Calculated properties

a mean-field microkinetic model on rev-vdW-DF2 (worse than guessing on published processes) predicts that thermal ALD of W on W(110) from W(C6H6)2, then CH3OH (doses: 10 Pa for 2 s then 100 Pa for 10 s, with 5 s purges) (remark: this model missed its lab check; the model has no sink for the precursor's carbon, so any that stays limits growth; saturation is unsure, as dense layers rebuild the surface; no growth of W, with solid C favoured; that may be false, as this functional puts deposition too far uphill) has a net W deposition per ALD cycle at 200 °C of 0.00 atoms/nm², a net W deposition per ALD cycle at 300 °C of 0.00 atoms/nm² and a net W deposition per ALD cycle at 400 °C of 0.00 atoms/nm².
r²SCAN+rVV10 predicts that structurally rearranged NH2- and NH-functionalized amorphous Si3N4 that has adsorbed 5.2 HF molecules per square nanometer (1.16 nm^2 surface supercell) (remark: a rebuilt layer, which a real surface needn't reach; one patch of a glass that a learned potential made; the starting surface has a lower form) has a mean Bader charge before modification of surface N bonded to 1 H of the added atoms of -1.97 e and a q_N from Bader analysis, averaged over surface N with 1 bonded added H, after modification of -1.57 e.
ωB97M-V/SMD//B3LYP-D4 gives the first transition state in aqueous cleavage of the Si-O bond of Si(CH3)2(OH)-OSi(OH)3 (cluster model of a low-k organosilicate) by H2PO4⁻ (3 further explicit waters, etchant at 1 mol/L, associative path; at this point: Si-O forms and H transfer) a Si-O WBO (bond to leaving group) of 0.58, a partial charge on the central Si from IAO population analysis of 1.68 e, a leaving O atom charge (IAO) of -1.03 e and a Wiberg bond index of the forming Si–O bond of 0.30.
r²SCAN gives H_i in cubic O3Y2 (net magnetization 0 μB (q = +1), 1 μB (q = 0)) (remark: one charge is never the lowest (negative U); such values missed their lab check) a Franck–Condon shift d_FC in charge state +1, from the geometry of charge state 0 of 1.30 eV, a Huang–Rhys S of the final charge state +1 after a vertical transition at the geometry of charge state 0 of 35, an effective phonon energy ħΩ in charge state +1, along the +1/0 configuration coordinate of 32 meV and an effective phonon energy ħΩ in charge state 0, along the +1/0 configuration coordinate of 32 meV.
HSE06 predicts that the (F_i–Mg_Si) defect complex in 4H-CSi (P63mc, hexagonal) (Si_h site, net magnetic moment 0 μB at q = -1 and 1 μB at q = -2, not the lowest-energy form but a metastable one at q = -1) (remark: a lower electronic state was found; one charge is never the lowest (negative U); the carrier changes its orbital on the way; one vibration describes it poorly; from an extrapolated curve; such barriers missed their lab check, and real ones can be far lower) has an electron capture barrier E_b (classical, CCD, initial charge state q = -1) of 2.45 eV.
PBEsol predicts that Zr substituting for Al at the (211) twin boundary in θ-CuAl2 (one solute atom per 0.74 nm²) (remark: not checked against measurements) has a min E_seg vs. substitutional solute in bulk CuAl2 (E_seg < 0: segregation favored) of -0.47 eV.
r²SCAN+rVV10 on rev-vdW-DF2 geometries gives an ordered monolayer of the amine C4H11N (R-NH2 → RNH2*, R = butyl) on clean Re(0001) single-crystal surface (remark: not checked against measurements; a small difference, which magnifies errors) a ΔE per added molecule (3.81 → 4.36 molecules/nm², ΔE < 0 favorable) of -0.4 eV and a ΔE per added molecule (4.36 → 5.08 molecules/nm², ΔE < 0 favorable) of -1.0 eV.
r²SCAN+rVV10 gives a bilayer of PtSSe (Se-Pt-S from the bottom) on PtS2 with its upper layer shifted 5/6 of the cell's long diagonal from AbC CaB stacking (sites lettered from the bottom, anions in capitals, strained to a common lattice, AbC AbC is at 1/3) (remark: not checked against measurements) a relative energy with respect to AbC AbC stacking of 58.71 meV per unit cell, an interlayer spacing d (between the facing atomic planes) of 3.489 Å and a ΔV (top vacuum − bottom vacuum) of -633.6 mV.
harmonic transition-state theory on rev-vdW-DF2 gives the reaction Ru(CH3)Cp(CO)2* → Ru(CH2)Cp(CO)2* + H* on Ru(0001) precovered with 10.1 O per nm² (cell cross-section 1.59 nm^2) (remark: this method missed its lab check on clean surfaces' barriers; may be too fast, as any rise to the separated fragments isn't counted) a log10 k_f(200 °C) in s⁻¹ of 0.4, a log10 k_f(300 °C) in s⁻¹ of 3.0 and a log10 k_f(400 °C) in s⁻¹ of 4.8.
DD-r²SCAN gives the (N_i–Ge_Si) defect complex in Si (N↑ − N↓ equivalent to 1 μB at q = 0 and 0 μB at q = -1, higher-lying local minimum at q = 0) a (0/−) charge transition level above the VBM of 0.34 eV and a (0/−) charge transition level below the CBM of 0.80 eV.
RPBE on rescaled r²SCAN geometries predicts that He bound to the Al vacancy in tetragonal AlN2Ti (I41/amd, tetragonal) (He in a 6N+4Al shell, one Ti atom on an Al site) (remark: not checked against measurements; the lone vacancy reconstructs, with one Ti atom moved from its own site to a site of Al) has an interstitial He–vacancy binding energy without zero-point correction (positive = attractive) of 3.78 eV and a He–vacancy binding energy (relative to interstitial He, positive for attraction, with r2SCAN ZPE correction) of 3.83 eV.
rev-vdW-DF2 predicts that the band of the antisymmetric Hf-O stretch of OH bonded to Hf (one mode per cell) at the reacting site before the step Hf-O-H* + Ti(OMe)4 → Hf-O-Ti(OMe)3* + MeOH (earlier: HfCl4 binds at O-H and loses Cl as HCl, then H2O replaces the grafted group's Cl with OH, releasing HCl (three times)) on α-cristobalite SiO2(101) with 4.9 single silanols per nm² (1.6 nm² cell) (remark: not checked against measurements; less sure, as it couples to atoms that were held) has a per-cell infrared absorption intensity for light polarized normal to the surface of 0.4 km/mol.
HISS predicts that As_i in AsGa (N↑ − N↓ equivalent to 0 μB at q = +1 and 1 μB at q = 0, higher-lying local minimum at q = +1) (remark: such values missed their lab check) has a Franck–Condon shift d_FC in charge state +1, from the geometry of charge state 0 of 0.25 eV, a Huang–Rhys S of the final charge state +1 after a vertical transition at the geometry of charge state 0 of 27, an effective phonon energy ħΩ in charge state +1, along the +1/0 configuration coordinate of 9 meV, a Franck–Condon shift d_FC in charge state 0, from the geometry of charge state +1 of 0.22 eV, a Huang–Rhys S of the final charge state 0 after a vertical transition at the geometry of charge state +1 of 21 and an effective phonon energy ħΩ in charge state 0, along the +1/0 configuration coordinate of 10 meV.
r²SCAN predicts that an O atom (bonded to 3 Ga; 3.98 Å from the defect) at interstitial H (charge -1; as a hydroxyl; nearest metals Ga at 2.5 Å, Ga at 2.5 Å, Ga at 2.6 Å, Ga at 2.6 Å and Ga at 3.0 Å) in amorphous In-Ga-O with In:Ga = 1:5 (remark: not checked against measurements; a learned potential made the glass; metals trap two of the electrons, and in HSE06 such forms are almost never as stable as charge +1; without the cell's charged background, about 0.2 eV higher per unit of positive charge; with the core hole its sign may differ) has an O 1s binding energy shift without final-state effects, relative to the O average in the defect-free film of -0.89 eV and an O 1s binding energy shift in the initial-state approximation, relative to the same atom without the defect of -0.14 eV.
r²SCAN+rVV10//rev-vdW-DF2 predicts that the reaction Hf(N(CH3)2)Cp(NH)* → Hf(HN(CH3)2)CpN* on Hf/N-terminated HfN(100) (remark: this method puts whole depositions too far uphill) has a reaction energy at infinite separation of the adsorbed species of 2.22 eV.
HSE06 on r²SCAN geometries gives the nearest metal to an H on metal at an O vacancy holding two H (charge +2) in amorphous In-Zn oxide (In:Zn = 2:1) (remark: such values missed their lab check, which had only other elements; a learned potential made the glass; some sites include a lasting rearrangement of the glass) a mean absolute ¹¹⁵In NQCC (C_Q) for 6 sites occupied by In of 245 MHz, a magnitude of the ¹¹⁵In NQCC C_Q, lowest of 6 In-occupied sites of 190 MHz, an upper end of the range of ¹¹⁵In C_Q magnitudes at 6 indium sites of 373 MHz and a 1σ spread in the magnitude of C_Q(¹¹⁵In) across 6 In sites of 66 MHz.
r²SCAN gives an V atom occupying an Mo site in amorphous Mo2C (mean value over the sites sampled) (remark: a learned potential made the glass) a net Bader charge of V of 0.98 e, an atomic volume of V from Bader analysis of 10.0 Å³, a m_V of 0 μB and a shortest interatomic distance from V of 2.11 Å.
PBEsol gives the band of the Mo-Cl stretch of Cl bonded to Mo (one mode per cell) at the reacting site after the step MoO2Cl2 → MoO2Cl* + Cl* on bare p(2x2) Ge(100) slab with buckled Ge–Ge dimers (supercell cross-section 1.3 nm²) (remark: the product may have lower forms) an average length of the stretching bonds of 2.254 Å.
HSE06+D3(BJ) + transition-state theory with a kT/h prefactor predicts that a non-defective Al–O bond near the interface of amorphous Al2O3 on the SnO(001) surface (0.4 Å into the amorphous Al2O3 from interface 1, total charge 0, reaction: Al-O + H2 → Al-H + H-O) (remark: one path at one site in one model; an end point may not be fully relaxed; may include a change elsewhere in the stack; the products have a lower arrangement; not checked against measurements) has a log10 of the reverse-reaction rate per second with zero-point vibrational energy correction, 125 °C of 9.2 and a log10 of the reverse-reaction rate per second with zero-point vibrational energy correction, 400 °C of 10.9.
transition-state theory with Eckart tunneling on r²SCAN-D4//ωB97X-D3(BJ) gives the gas-phase reaction of the precursor Ir(hfac)(CO)2 with the co-reactant CH3CH2I, giving Ir(C2H5)(hfac)I(CO)2 by oxidative addition (hfac: hexafluoroacetylacetonate) (remark: the same calculation in ωB97M-V missed its lab check on rates; may be far slower at low pressure; backside and radical paths weren't searched) a log₁₀ of the rate coefficient in cm³ molecule⁻¹ s⁻¹ at 100 °C in the high-pressure limit of -33.4, a log₁₀ of the rate coefficient in cm³ molecule⁻¹ s⁻¹ at 200 °C in the high-pressure limit of -29.6, a log₁₀ of the rate coefficient in cm³ molecule⁻¹ s⁻¹ at 300 °C in the high-pressure limit of -27.1 and a log₁₀ of the rate coefficient in cm³ molecule⁻¹ s⁻¹ at 400 °C in the high-pressure limit of -25.3.
HSE06 predicts that Ti replacing one Mo atom in an isolated Janus MoSSe monolayer of 2H type (remark: such values missed their lab check) has a (0/−) charge transition level above the VBM of 0.89 eV, a (0/−) charge transition level below the CBM of 1.21 eV, a defect level ε(0/-1) with respect to the vacuum level of -5.17 eV, a (−/2−) charge transition level above the VBM of 1.78 eV, a (−/2−) charge transition level below the CBM of 0.33 eV and a defect level ε(-1/-2) with respect to the vacuum level of -4.29 eV.
G0W0@ωB97X-D3(BJ)//ωB97X-D3(BJ) gives gaseous Cu(vtms) (name: (vinyltrimethylsilane)copper) (remark: not checked against measurements) a binding energy of occupied level 7, counted from the highest, with levels of like energy grouped of 11.3 eV, a binding energy of occupied level 8, counted from the highest, with levels of like energy grouped of 11.8 eV, a binding energy of occupied level 9, counted from the highest, with levels of like energy grouped of 13.9 eV, a binding energy of occupied level 10, counted from the highest, with levels of like energy grouped of 14.1 eV, a binding energy of occupied level 11, counted from the highest, with levels of like energy grouped of 14.5 eV and a binding energy of occupied level 12, counted from the highest, with levels of like energy grouped of 14.9 eV.
HSE06 (partly with r²SCAN force constants) + T-matrix and Boltzmann transport gives Mn_Hf in m-HfO2 (orientation-averaged, defect charge -2, spin moment 5 μ_B, neglecting scattering by free electrons and holes) (remark: the same calculation in r2SCAN missed its lab check on dopants that give free carriers; the defect's scattering is probably a little low; leaves out scattering by the defect's spin or reorientation; the host's anharmonic force constants fit less well than usual) a defect concentration at which κ_latt(300 K) is 10% below its defect-free value of 8e+19 cm⁻³.
RPBE//r²SCAN+rVV10 gives a neutral S atom on C's site in H-covered diamond(111) (0.88 nm² cell) (remark: r2SCAN+rVV10 missed its lab check; a carrier lies partly on the slab's underside; its electronic state is in doubt) a segregation energy from layer 8 to the surface layer, negative if favorable of -5.63 eV, an energy of segregation from the 8th to the 4th atomic layer (negative when favoured) of -0.38 eV and a segregation energy from the eighth atomic layer to the top atomic layer, with that site's H gone to the gas as ½ H2 (negative if favourable) of -6.12 eV.
r²SCAN gives Ge_Al in α-Al2O3 (net magnetization 1 μB (q = 0), 0 μB (q = -1)) (remark: one charge is never the lowest (negative U); such values missed their lab check) a Franck–Condon shift d_FC in charge state 0, from the geometry of charge state -1 of 1.59 eV, a Huang–Rhys S of the final charge state 0 after a vertical transition at the geometry of charge state -1 of 28, an effective phonon energy ħΩ in charge state 0, along the 0/-1 configuration coordinate of 50 meV, a Franck–Condon shift d_FC in charge state -1, from the geometry of charge state 0 of 1.71 eV, a Huang–Rhys S of the final charge state -1 after a vertical transition at the geometry of charge state 0 of 30 and an effective phonon energy ħΩ in charge state -1, along the 0/-1 configuration coordinate of 50 meV.
HSE06 gives the (Ti_Mg–Al_Mg) defect complex in MgO (charge +1, spin 1, about C2v symmetry, nucleus: O with 5 Mg at 2.08 to 2.12 Å and 1 Ti at 2.14 Å, 2.14 Å from the atom with the most spin, mean of 2 alike) (remark: the sign means little, as η is near 1) a ¹⁷O quadrupolar coupling constant C_Q of -0.53 MHz and a quadrupolar asymmetry parameter η_Q of 1.
r²SCAN predicts that Al_As in AlAs (net magnetization 0 μB (q = +4), 1 μB (q = +3)) (remark: one charge is never the lowest (negative U); one charge would lose its carrier to a band; such values missed their lab check) has an emission bandwidth at 0 K for electron capture by a center of charge +4 of 0.20 eV.
RPBE on rescaled r²SCAN geometries gives a freestanding 0.61-nm-thick (001)-oriented thin film of orthorhombic PdSi (Pnma, orthorhombic) (8 atomic layers, Si termination top and bottom, bulk-truncated d_12(Si–Pd) = 0.73 Å) (remark: not checked against measurements) an E − E_bulk per atom at 0 K of 0.406 eV/atom and an excess energy per unit nominal surface area at 0 K of 1.32 J/m2.
B3LYP-D4/C-PCM gives the second TS for breaking the Si-Si bond of SiF3-Si(OH)3 (model cluster for silicon) by HF in water (3 further explicit waters, etchant at 1 mol/L, associative path; at this point: Si-Si breaks and H transfer) a Si-Si bond distance (bond to the leaving group) of 3.750 Å and an imaginary frequency (absolute value) of 48 cm⁻¹.
r²SCAN+rVV10 predicts that one Kr atom in glassy Sc2O3 (at rest in the lowest-energy site of one cell, centered 2.29 Å from the nearest atom of the pristine glass, shortest contact Kr–Sc 2.64 Å) (remark: a learned potential made the glass; bonds of the glass change) has a net Bader charge of the krypton atom of -0.01 e, a max. glass-atom displacement of 0.69 Å and an energy cost of deforming the glass of 0.85 eV.
r²SCAN with semicore states gives an O atom (bonded to 3 Ga at 1.78 to 1.96 Å) in amorphous Ga-Zn oxide (Ga:Zn = 2:1) (defect-free, quenched sample 8) (remark: such values missed their lab check; a learned potential made the glass) a ¹⁷O quadrupolar coupling constant C_Q of 4.91 MHz.
LDA on r²SCAN+rVV10 geometries predicts that a (110)-cut slab of B1-ZnO (Fm-3m) with 10 cationic layers and vacuum on both sides (2×2 supercell, 3 HF adsorbed on each surface per 51 Å² cell) (remark: not checked against measurements) has a surface energy (mean of both faces, relative to the crystal and free HF at 0 K) of -0.54 J/m2, an energy relative to bulk wurtzite (P63mc) and isolated HF at 0 K of 130.6 meV per cation, a ΔE of the parent bulk phase versus wurtzite (P63mc) of 216.6 meV per cation and a [E(slab + n HF) − E(bare slab) − n E(HF)]/n of -2.524 eV.